Calculated properties

formula & space group & system & functional & remark & result \\
\hline
ordered Ge₀.₆₈₇₅Si₀.₃₁₂₅ & Cm & point defect In(Ge) (site 8 of 11), substitution level 1/33 & r2SCAN meta-GGA & - & unit-cell parameter a 6.873 Å; cell length b 3.968 Å; lattice constant c 26.01 Å; doped-site bond distance d_avg, averaged over the 4 nearest neighbours 2.550 Å; lattice volume change on a per-atom basis 1.062 % \\
Fe5Co7 & P3m1 & Ru substituting for Fe (site 5 of 5), 6.67% Ru & GGA-PBEsol & doubtful & unit-cell parameter a 2.455 Å; lattice constant c 24.00 Å; doped-site bond distance d_avg, averaged over the 12 nearest neighbours 2.463 Å; lattice volume change on a per-atom basis 1.548 % \\
Mg2RuGa & P63/mmc & - & r2SCAN meta-GGA & - & unit-cell parameter a 4.316 Å; lattice constant c 8.685 Å \\
GeCu₂O₄ & C2/c & point defect Nb(Ge), substitution level 1/4 & r2SCAN meta-GGA & - & unit-cell parameter a 7.952 Å; cell length b 7.938 Å; lattice constant c 6.359 Å; doped-site bond distance d_avg, averaged over the 4 nearest neighbours 1.862 Å; lattice volume change on a per-atom basis 3.277 % \\